r2SCAN meta-GGA gives Rh5Ir4Pt (P4/mmm) a N(E_F) including spin-orbit coupling of 1.10 per eV per atom and an atomisation energy per atom including spin-orbit effects of 5.74 eV atom⁻¹.